DFT results

DFT-r2SCAN predicts that HfTiTaN3 (11-20) in #156 (7.7 Å thick) has a near-Fermi-level density of states (DOS, window half-width ≈ 0.2 eV) of 0.473 states/eV per atom.
DFT-PBE gives Mg2Pb (110) in #225 (14.7 Å thick) a near-Fermi-level density of states (DOS, window half-width ≈ 0.2 eV) of 0.055 states/eV per atom.
DFT-PBEsol predicts that the (11-20) surface of WC-type NbN in P-6m2 (8.8 Å film) has a near-Fermi-level density of states (DOS, window half-width ≈ 0.2 eV) of 0.545 states/eV per atom.
DFT-r2SCAN gives the (010) surface of WMo in Cmmm (4.5 Å film) a near-Fermi-level density of states (DOS, window half-width ≈ 0.2 eV) of 0.977 states/eV per atom.